DFT results

r²SCAN gives Sr2MnSbO6 (I4/mmm) a density of 5.99 g cm⁻³, an energy relative to competing phases of 17 meV atom⁻¹, a cohesive energy of 5.11 eV atom⁻¹ and a N(E_F) of 0.09 per eV per atom.
r2SCAN+rVV10 gives monoclinic Na4CrO2F3 (P21/m) a density of 3.50 g cm⁻³, an energy relative to competing phases of 69 meV atom⁻¹ and a cohesive energy of 4.32 eV atom⁻¹.
r2SCAN+rVV10 gives HgSeS2 (C2) a density of 5.89 g cm⁻³, an energy relative to competing phases of 58 meV atom⁻¹ and a cohesive energy of 2.45 eV atom⁻¹.
r²SCAN predicts that YCo (P63/mmc) has a density of 6.03 g cm⁻³, an energy relative to competing phases of 209 meV atom⁻¹, a cohesive energy of 4.33 eV atom⁻¹ and a N(E_F) of 1.40 per eV per atom.
r2SCAN+rVV10 predicts that CsAg5TeS2 (P4/mmm) has a density of 6.98 g cm⁻³, an energy relative to competing phases of -12 meV atom⁻¹, a cohesive energy of 3.19 eV atom⁻¹ and a N(E_F) of 0.04 per eV per atom.
r2SCAN+rVV10 predicts that NiZrI6 (R3) has a density of 5.26 g cm⁻³, an energy relative to competing phases of 12 meV atom⁻¹ and a cohesive energy of 3.23 eV atom⁻¹.
r²SCAN predicts that hexagonal ScIrSn (P-62m) has a density of 10.45 g cm⁻³, a cohesive energy of 5.66 eV atom⁻¹ and a N(E_F) of 0.47 per eV per atom.
r2SCAN+rVV10 gives triclinic (H3O)4K3Li(SO4)4 (P1) a density of 2.15 g cm⁻³, an energy relative to competing phases of 36 meV atom⁻¹ and a cohesive energy of 4.02 eV atom⁻¹.
r2SCAN+U gives monoclinic strontium zinc tungstate (C2/m) (ISPIN = 1) a density of 6.91 g cm⁻³.
r²SCAN gives triclinic Ba3Mn2Fe2O8 (P1) a density of 5.08 g cm⁻³ and a cohesive energy of 5.24 eV atom⁻¹.
r²SCAN gives tetragonal copper(I) bromide (P4/nmm) a density of 5.23 g cm⁻³, an energy relative to competing phases of 51 meV atom⁻¹ and a cohesive energy of 2.94 eV atom⁻¹. Measurements on CuBr (F-43m) find a cohesive energy of 557 kJ/mol (heats of formation). Measurements on CuBr (γ, F-43m) find a density of 5.132 g/cm³ (289 K, pycnometry).
r2SCAN+rVV10 gives tetragonal Li2PbBr4 (P4/mmm) a density of 4.52 g cm⁻³, an energy relative to competing phases of 139 meV atom⁻¹ and a cohesive energy of 3.06 eV atom⁻¹.